DFT results

transition-state theory on optB88-vdW//r2SCAN+rVV10 (no better than guessing on published processes) gives the initial uptake of pentakis(dimethylamido)tantalum with no inhibitor on ruthenium native-oxide model, a disordered RuO$_2$ layer on Ru(0001) with an OH density of 3.8 per nm², against amorphous SiO$_2$ with an OH density of 4.1 per nm² (precursor pressure of 10 Pa) (remark: r2SCAN+rVV10 missed its lab check on sticking probabilities; first steps on ideal surfaces, not a film's selectivity; one patch of a glass that a learned potential made; the slab has a lower form; this approach missed its lab check on selectivity; uptake on oxidised Ru may be too high) a log10 of the uptake rate on oxidised Ru over that on SiO$_2$ at 150 °C of 0.0, a log10 of the uptake rate on oxidised Ru over that on SiO$_2$ at 250 °C of 0.0 and a log10 of the uptake rate on oxidised Ru over that on SiO$_2$ at 350 °C of 0.0.